{"compound": "e + GeClI → I + GeCl+ + 2e (dissociative ionization, gas phase)", "method": "CCSD(T)//ωB97X-D3(BJ)", "remark": "not checked against measurements", "0 K thermochemical threshold energy [eV]": 10.06}
{"compound": "gas-phase ion-pair process e⁻ + WCl5(NCO) → WCl5⁺ + NCO⁻ + e⁻", "method": "ωB97M-V//ωB97X-D3(BJ)", "remark": "not checked against measurements", "0 K thermochemical threshold energy [eV]": 7.67}